Simulation summary

compound	space group	expt.	theory	bulk modulus B [GPa]
BiScO4	I41md	-	r2SCAN+rVV10	166
sodium cobalt oxide Na₄CoO₃	Cc, #9	-	r2SCAN+U	52
CaGeO3 wollastonite	P-1	bulk modulus = 82 GPa (wollastonite)	DFT-r2SCAN	88
magnesium platinum oxide MgPt₃O₆	Cmmm, #65	-	r2SCAN+U	212
CaGeN₂	I4̄2d, #122	-	DFT-r2SCAN	126
Hf9W4S	P63/mmc	-	DFT-r2SCAN	144
lithium lanthanum selenide LiLaSe₂	R3̄m, #166	-	DFT-r2SCAN	38
perovskite YGaO3	Pnma	-	DFT-r2SCAN	201